Au1 Ga1 Zn4 (space group Imma, no. 74) was studied in r²SCAN, where its C_abs/V of a small sphere in water (400–700 nm) equals 6.4 μm²/μm³ and its C_abs/V of a small sphere in water (700–1350 nm) equals 2.4 μm²/μm³. Within HSE, O3 P1 Rb1 (space group Pnma, no. 62) is found to have a calculated smallest direct band-gap energy Eg,dir of 6.70 eV and a calculated band gap with SOC of 6.70 eV. Ce1 Co1 H5 (space group Cmcm, no. 63) was studied in r²SCAN, where its average volume per atom equals 8.7 Å^3/atom. CsI2 (space group C2/m) was studied in r2SCAN+rVV10, where its 5p-projected electron count per Cs site in the occupied bands equals 6.0, its cesium 5p band centre (filled states only, valence band top at zero) equals -7.52 eV, its 5p-projected electron count per I site in the occupied bands equals 5.4 and its iodine 5p band centre (filled states only, valence band top at zero) equals -1.40 eV. Within r²SCAN, Al4 Cu1 Ga2 La1 (space group P4/mmm, no. 123) is found to have a dNN(Ga–Ga) of 2.44 angstrom, a nearest-neighbour Cu–Al distance of 2.53 angstrom and a nearest-neighbour La–Ga distance of 3.27 angstrom. Within r²SCAN, Ag1 Ba1 Sr3 (space group Pm-3m, no. 221) is found to have a logarithmic derivative of the magnetic moment with respect to volume of -0.04 and a bulk modulus (K) of 15.8 GPa. Within r²SCAN, tin-119 Mössbauer spectra of Bi1 Sn1 Sr4 (space group P4/mmm, no. 123) is found to have a Sn isomer shift relative to CaSnO3 or SnO2 of 1.80 mm/s, a Sn quadrupole splitting of -0.08 mm/s, an EFG Vzz (Sn) of 0.98 ×10²¹ V/m² and an asymmetry parameter of the electric field gradient at Sn of 0.00. Within r²SCAN, Au1 Nb1 Ta3 (space group P-1, no. 2) is found to have a ΔHf of -0.02 eV atom⁻¹. Within r²SCAN, Ni14 Si1 Ti1 (space group P4/mmm, no. 123) is found to have a μ_Ti of -0.22 μB. Ca3 Cl12 Cs4 Pu1 (space group Im-3m, no. 229) was studied in HSE, where its calculated band gap equals 1.74 eV. Li1 N2 O6 Tl1 (space group C2/c, no. 15) was studied in r²SCAN, where its 6s-projected electron count per Tl site in the occupied bands equals 1.9, its thallium 6s band centre (filled states only, valence band top at zero) equals -2.48 eV, its 6p-projected electron count per Tl site in the occupied bands equals 0.5, its thallium 6p band centre (filled states only, valence band top at zero) equals -4.26 eV, its 2p-projected electron count per N site in the occupied bands equals 1.8 and its nitrogen 2p band centre (filled states only, valence band top at zero) equals -7.89 eV. Al1 Ca1 Ge2 Pd1 (space group I-4m2, no. 119) was studied in r²SCAN, where its ΔHf equals -0.62 eV atom⁻¹.